According to vdW-DF, the CoPt3 (110) surface (space group Pmmm, orthorhombic) (4.4 Å film) (remark: doubtful: it includes the strain energy of another functional's geometry) has a surface energy σ of 1.57 J/m^2.
At the DFT (PBEsol) level, a substitutional Sc impurity at the Ta site (Sc_Ta) (site 1 of 3) in Ta3Nb5C4 (space group P3m1, trigonal) (1 in 12) shows a ΔE_sub of 0.58 eV.